With HSE06+D3, we obtain for GaTe2O4F3 (Pc, #7) a magnetic moment of 0.00 μ_B/atom.
With r²SCAN, we obtain for CuSc3O5 (P21/m, #11) a magnetic moment of 0.00 μ_B/atom.
Calculations on BaMnTaO5 (P-1, #2) with r2SCAN+U (remark: the magnetic order is undecided) yield a magnetic moment of 0.25 μ_B/atom.
With r²SCAN, we obtain for Ge2WO5 (P-1, #2) a magnetic moment of 0.00 μ_B/atom.